Simulation summary

1. MnTa2S4 in P-3m1, trigonal: Meep, on r2SCAN+rVV10 wire-grid extinction ratio at 365 nm 26.9 dB, wire-grid transmittance at 365 nm 66 %
2. Ti8GeSi7 in P-1: Meep, on r2SCAN wire-grid extinction ratio at 365 nm 26.5 dB, wire-grid transmittance at 365 nm 65 %
3. VSiO3 in C2/c: Meep, on r2SCAN with the gap of HSE06 wire-grid extinction ratio at 365 nm 0.0 dB, wire-grid transmittance at 365 nm 96 %
4. Ca3Ni2O6 in I4/mmm: Meep, on r2SCAN wire-grid extinction ratio at 365 nm 5.9 dB, wire-grid transmittance at 365 nm 71 %
5. B2 LiMg in Pm-3m, cubic: Meep, on r2SCAN wire-grid extinction ratio at 365 nm 18.7 dB, wire-grid transmittance at 365 nm 71 %
6. Nb3VS6 in P6_322, hexagonal: Meep, on r2SCAN wire-grid extinction ratio at 365 nm 25.4 dB, wire-grid transmittance at 365 nm 67 %
7. K2CoO2 in P2_1/c, monoclinic: Meep, on r2SCAN+U with the gap of HSE06 wire-grid extinction ratio at 365 nm 0.0 dB, wire-grid transmittance at 365 nm 96 %
8. rhombohedral BiFeO3, gap: own, wavelength: 365, period: 100, width: 30, height: 150: Meep, on r2SCAN+U wire-grid extinction ratio at 365 nm 11.3 dB, wire-grid transmittance at 365 nm 79 %
9. Pm2AgHg in Fm-3m: Meep, on r2SCAN+rVV10 wire-grid extinction ratio at 365 nm 24.3 dB, wire-grid transmittance at 365 nm 65 %
10. 1T-NbTe2: Meep, on r2SCAN+rVV10 wire-grid extinction ratio at 365 nm 26.6 dB, wire-grid transmittance at 365 nm 66 %
11. ScOsGe in P-62m, hexagonal, gap: HSE06, wavelength: 365, period: 100, width: 30, height: 200: Meep, on r2SCAN wire-grid extinction ratio at 365 nm 60.7 dB, wire-grid transmittance at 365 nm 53 %
12. NiTaO4 in I4_1md, tetragonal: Meep, on r2SCAN with the gap of HSE06 wire-grid extinction ratio at 365 nm 7.4 dB, wire-grid transmittance at 365 nm 76 %
13. Zr6Cu16Al7 in Fm-3m, cubic: Meep, on r2SCAN wire-grid extinction ratio at 365 nm 23.2 dB, wire-grid transmittance at 365 nm 65 %
14. Fe7Al3 in R-3m, rhombohedral: Meep, on r2SCAN+rVV10 wire-grid extinction ratio at 365 nm 26.9 dB, wire-grid transmittance at 365 nm 66 %
15. ThSc2Mg in P4/mmm, tetragonal: Meep, on r2SCAN wire-grid extinction ratio at 365 nm 22.1 dB, wire-grid transmittance at 365 nm 67 %
16. Ba7Al4Ge9 in Fmm2, orthorhombic: Meep, on r2SCAN wire-grid extinction ratio at 365 nm 28.9 dB, wire-grid transmittance at 365 nm 65 %
17. GdCu2In in Fm-3m, cubic: Meep, on r2SCAN wire-grid extinction ratio at 365 nm 28.3 dB, wire-grid transmittance at 365 nm 65 %
18. PaVO5 in Pbcm, orthorhombic: Meep, on r2SCAN+rVV10 with the gap of HSE06 wire-grid extinction ratio at 365 nm 3.3 dB, wire-grid transmittance at 365 nm 91 %
19. Ho2AlS in R-3m, rhombohedral: Meep, on r2SCAN+rVV10 wire-grid extinction ratio at 365 nm 19.1 dB, wire-grid transmittance at 365 nm 64 %
20. V2O3 in C2/c: Meep, on r2SCAN+U with the gap of HSE06 wire-grid extinction ratio at 365 nm 7.9 dB, wire-grid transmittance at 365 nm 78 %
21. ScFeB4 in Pbam, orthorhombic: Meep, on r2SCAN wire-grid extinction ratio at 365 nm 32.0 dB, wire-grid transmittance at 365 nm 65 %
22. Sc3SbSe2 in C2/c, monoclinic: Meep, on r2SCAN wire-grid extinction ratio at 365 nm 19.9 dB, wire-grid transmittance at 365 nm 67 %
23. K3LiIrO4 in C2/c, monoclinic: Meep, on r2SCAN with the gap of HSE06 wire-grid extinction ratio at 365 nm 0.8 dB, wire-grid transmittance at 365 nm 93 %
24. Sc2Cu2In in P4/mbm, tetragonal: Meep, on r2SCAN wire-grid extinction ratio at 365 nm 21.4 dB, wire-grid transmittance at 365 nm 65 %
25. Ta2VSe6 in C2/m, monoclinic: Meep, on r2SCAN+rVV10 wire-grid extinction ratio at 365 nm 16.3 dB, wire-grid transmittance at 365 nm 72 %
26. Ag2CuGaO4 in P2/m, monoclinic: Meep, on r2SCAN+U with the gap of HSE06 wire-grid extinction ratio at 365 nm 13.2 dB, wire-grid transmittance at 365 nm 71 %
27. monoclinic Cr3Se4: Meep, on r2SCAN wire-grid extinction ratio at 365 nm 20.4 dB, wire-grid transmittance at 365 nm 69 %
28. FeTa4S8 in P6_3/mmc, hexagonal: Meep, on r2SCAN+rVV10 wire-grid extinction ratio at 365 nm 22.4 dB, wire-grid transmittance at 365 nm 69 %
29. MnTiO3-I: Meep, on r2SCAN+U with the gap of HSE06 wire-grid extinction ratio at 365 nm 1.1 dB, wire-grid transmittance at 365 nm 95 %
30. TiS5 in Cmcm, orthorhombic: Meep, on r2SCAN wire-grid extinction ratio at 365 nm 18.8 dB, wire-grid transmittance at 365 nm 67 %
31. CuMgInTe3 in Cm: Meep, on r2SCAN+rVV10 with the gap of HSE06 wire-grid extinction ratio at 365 nm 12.0 dB, wire-grid transmittance at 365 nm 77 %
32. NbS2 in P-6m2, hexagonal: Meep, on r2SCAN+rVV10 wire-grid extinction ratio at 365 nm 20.5 dB, wire-grid transmittance at 365 nm 69 %